Computed values

PET-MAD-S 1.6+D3(BJ) (machine-learned potential) gives Li$_{2}$CuSb [F$\bar{4}$3m] (+1% isotropic strain within the (001) plane) a lowest optical phonon at the zone centre (negative if imaginary) of 132.2 cm⁻¹.
GFN1-xTB (tight binding) gives AlB3As4 [P-43m] a lowest optical phonon at the zone centre (negative if imaginary) of 98.88 cm⁻¹.
SevenNet-l3i5 (machine-learned potential) predicts that BaSrHfPbO6 [F-43m] has a lowest optical phonon at the zone centre (negative if imaginary) of -141.7 cm⁻¹.
r²SCAN gives CsGeI$_{2}$Br [Pmmm] (+1% isotropic strain within the (001) plane) a lowest optical phonon at the zone centre (negative if imaginary) of -126.5 cm⁻¹.
SevenNet-l3i5 (machine-learned potential) gives In$_{2}$SnO$_{5}$ [Pnma] a lowest optical phonon at the zone centre (negative if imaginary) of -73.43 cm⁻¹.
PET-OMat-S (machine-learned potential) predicts that Ca2Hf2GeCl5 [Immm] has a lowest optical phonon at the zone centre (negative if imaginary) of -49.05 cm⁻¹.
GGA-PBE predicts that hexagonal BaZrSe$_{3}$ (pressure: 2 GPa) has a lowest optical phonon at the zone centre (negative if imaginary) of -38.92 cm⁻¹.
PET-MAD-S 1.6 (machine-learned potential) gives AgHgH$_{3}$ [Pm$\bar{3}$m] a lowest optical phonon at the zone centre (negative if imaginary) of -280.4 cm⁻¹.
Stillinger-Weber (force field) predicts that HgZnSTe [P3m1] (pressure: 6 GPa) has a lowest optical phonon at the zone centre (negative if imaginary) of 65.21 cm⁻¹.
Tersoff (force field) predicts that GeSi3 [P-4m2] (-3% biaxial strain in the (001) plane) has a lowest optical phonon at the zone centre (negative if imaginary) of 211.7 cm⁻¹.
PET-OMAD-S (machine-learned potential) predicts that ZrHf$_{2}$N$_{4}$ [R3m] has a lowest optical phonon at the zone centre (negative if imaginary) of 71.22 cm⁻¹.
MACE-MPA-0 (machine-learned potential) predicts that LiAgSb$_{2}$O$_{6}$ [R32] has a lowest optical phonon at the zone centre (negative if imaginary) of -173.5 cm⁻¹.
Experiment gives unstrained In2O3 (Ia-3) a refractive index of 1.95 (at 1250 nm). Experiment gives unstrained In2O3 (bixbyite, Ia-3) an electronic permittivity of 4.6. r²SCAN gives corundum-type In$_{2}$O$_{3}$ (shear strain of +4.5% between the [1$\bar{1}$00] and [0001] directions) a lowest optical phonon at the zone centre (negative if imaginary) of 125.4 cm⁻¹, a mean electronic relative permittivity of 4.479 and a long-wavelength refractive index (mean over directions) of 2.116.
GGA-PBE gives LiGaS$_{2}$ [R3m] a lowest optical phonon at the zone centre (negative if imaginary) of 72.95 cm⁻¹.
r²SCAN gives an ultrathin sheet of Bi$_{2}$Te$_{3}$ a lowest optical phonon at the zone centre (negative if imaginary) of 35.86 cm⁻¹.
GGA-PBEsol gives rutile RuO$_{2}$ a lowest optical phonon at the zone centre (negative if imaginary) of 179.9 cm⁻¹.
LDA gives RhCoAl$_{4}$ [P4/mmm] a lowest optical phonon at the zone centre (negative if imaginary) of 146.7 cm⁻¹.
GGA-PBE predicts that δ′-NbN (+2.4% strain along the [0001] axis, no transverse cell relaxation) has a lowest optical phonon at the zone centre (negative if imaginary) of 160.3 cm⁻¹.
MACE-MPA-0+D3(BJ) (machine-learned potential) gives Cd$_{3}$S$_{3}$O$_{10}$ [P2$_{1}$] a lowest optical phonon at the zone centre (negative if imaginary) of 34.37 cm⁻¹.
SevenNet-0 (machine-learned potential) predicts that Ba$_{2}$PbHf$_{3}$O$_{9}$ [P4/mmm] has a lowest optical phonon at the zone centre (negative if imaginary) of -82.90 cm⁻¹.
PBE+D3(BJ) gives tetradymite-type Sb2SeTe2 [R-3m] (+1% biaxial strain in the (0001) plane) a lowest optical phonon at the zone centre (negative if imaginary) of 49.27 cm⁻¹.
PET-OMAD-S (machine-learned potential) gives CuZnS$_{2}$ [Pmc2$_{1}$] a lowest optical phonon at the zone centre (negative if imaginary) of 68.40 cm⁻¹.
GGA-PBEsol gives Cu$_{2}$GaAlO$_{4}$ [P$\bar{3}$m1] a lowest optical phonon at the zone centre (negative if imaginary) of 60.95 cm⁻¹ and a mean electronic relative permittivity of 5.787.
PBE+U gives tetragonal BaTiO$_{3}$ [P4mm] (+2.4% isotropic strain within the (100) plane) a lowest optical phonon at the zone centre (negative if imaginary) of -152.5 cm⁻¹.
MACE-MPA-0 (machine-learned potential) gives melilite-type La$_{2}$Si$_{3}$N$_{4}$O$_{3}$ a lowest optical phonon at the zone centre (negative if imaginary) of 74.20 cm⁻¹.
PET-OMAD-S (machine-learned potential) predicts that B2 MgAg (uniaxially strained by +1.5% along [110]) has a lowest optical phonon at the zone centre (negative if imaginary) of 204.7 cm⁻¹.
r²SCAN predicts that hcp Ir [P6$_{3}$/mmc] (pressure: 10 GPa) has a lowest optical phonon at the zone centre (negative if imaginary) of 129.7 cm⁻¹.
GGA-PBE gives K2CdSe2O6 [R-3m] (-1% biaxial strain in the (0001) plane) a lowest optical phonon at the zone centre (negative if imaginary) of -50.68 cm⁻¹, a mean electronic relative permittivity of 3.158, a long-wavelength refractive index (mean over directions) of 1.777 and a birefringence (extraordinary less ordinary index) of -0.211.
PET-OMat-S (machine-learned potential) predicts that In$_{4}$Ga$_{3}$Sb$_{6}$As [R3m] has a lowest optical phonon at the zone centre (negative if imaginary) of 21.14 cm⁻¹.
GFN1-xTB (tight binding) predicts that WMoSe$_{4}$ [P$\bar{6}$m2] (+1.5% isotropic strain within the (0001) plane) has a lowest optical phonon at the zone centre (negative if imaginary) of 18.54 cm⁻¹.
PW91 gives a sheet of GaP a lowest optical phonon at the zone centre (negative if imaginary) of -102.8 cm⁻¹.
Experiment gives GaN (P63mc) an electronic permittivity of 5.35 (wurtzite, high-frequency) and a refractive index of 2.4 (wurtzite, at 555 nm, 300 K). GGA-PBEsol predicts that wurtzite GaN [P63mc] has a lowest optical phonon at the zone centre (negative if imaginary) of 136.1 cm⁻¹, a mean electronic relative permittivity of 5.859 and a long-wavelength refractive index (mean over directions) of 2.421.